First-principles data

P-site vacancy with H added, near the interface of Al2O3 on InP(001) terminated by In, 2.0 Å into the InP from interface 1, the upper cation-terminated (001) face of InP against Al2O3 by HSE06 (remark: one site in one model; this method missed its lab check) -> isotropic In-115 hyperfine coupling of the atom with the most spin (charge state +1) 4629.0 MHz